DFT results

reconstructed amorphous SiO2 with free OH, plus 5.5 HF per nm², recoil ejection of SiF2(OH) from the surface, recoil group: whole SiF2(OH), direction: outward normal, surface attachment: 1 Si-O bond, depth of group's Si below highest atom: 1.40 Å, cell: 1.45 nm², temperature: 0 K by r2SCAN molecular dynamics (remark: not checked against measurements; a learned potential made the glass) => outward E_kin of SiF2(OH) after escape (estimate for 14.24 eV recoil) 0.57 eV, outward E_kin of SiF2(OH) after escape (estimate for 14.46 eV recoil) 0.88 eV